- B-on-Ga or B-on-In substitutional defect at the interface of In0.5Ga0.5P on (001) GaAs, 1.56×10¹⁴/cm²: HSE06 hybrid DFT energy at the Ga site in bulk GaAs relative to the main interface site 0.09 eV, E(Ga site, 4th atomic layer of GaAs) − E(main interface site) 0.01 eV, energy change on moving the impurity from the main interface site to the Ga site in the first atomic layer of In0.5Ga0.5P 0.00 eV, energy at the Ga site in bulk In0.5Ga0.5P relative to the main interface site 0.08 eV